vysotskite (palladium sulfide), point defect Al_Pd (site 3 of 3), 1 in 16 / HSE06 / calculated widest gap near the Fermi level: 0.981 eV / calculated gap between filled and empty levels: 0.000 eV; vs expt.: PdS (P42/m): band gap 1.6 eV (approximate, n-type)
Li₉NS₃ (space group Pm3̄m), point defect Pb_Li (8-fold site), 1 in 36 / HSE06 / calculated widest gap near the Fermi level: 2.046 eV / calculated gap between filled and empty levels: 0.000 eV
Hf₂CsBr₉ (space group P2/c), point defect Cl_Br (site 1 of 5), 5.56% Cl / r2SCAN / calculated widest gap near the Fermi level: 3.473 eV / calculated gap between filled and empty levels: 3.473 eV
SiBi₄Se₇ (space group P3̄m1) / M11 / calculated widest gap near the Fermi level: 4.822 eV / calculated gap between filled and empty levels: 4.822 eV
Cd₂Si₂P₃As (space group C2), point defect Sn_Si, 12.5% Sn / PBEsol / calculated widest gap near the Fermi level: 1.172 eV / calculated gap between filled and empty levels: 1.172 eV
spinel nickel germanate, point defect Al_Ni, 1 in 8 / HSE06 (remark: doubtful: the moment doesn't fit the electron count, so bands are partly filled on this k-mesh) / calculated widest gap near the Fermi level: 3.398 eV / calculated gap between filled and empty levels: 0.000 eV / net spin moment of the cell: 13.25 μB / largest spin moment on one atom: 1.691 μB
FrPbF3 (space group Pm-3m), In substituting for Pb, 1 in 7 / DSH / calculated widest gap near the Fermi level: 2.929 eV / calculated gap between filled and empty levels: 2.490 eV / net spin moment of the cell: 1 μB / largest spin moment on one atom: 0.285 μB
Cd₈S₅Te₃ (space group Cm), neutral point defect V_S (site 4 of 5), 32-atom cell / HSE06 / calculated widest gap near the Fermi level: 1.156 eV / calculated gap between filled and empty levels: 1.156 eV